Computed values

Calculations on N_C at a C dangling-bond site backed by three Si atoms near the SiO2/4H-SiC{0001} interface (d = 0.9 Å into 4H-SiC, interface 2: SiO2/C-face 4H-SiC(000-1)) with DFT-r2SCAN (remark: one site in one model; not checked against measurements) yield a passivation reaction energy (negative if exothermic) exchanging atoms with N2 molecules and graphite (Fermi level at mid-gap of 4H-SiC) of -3.21 eV.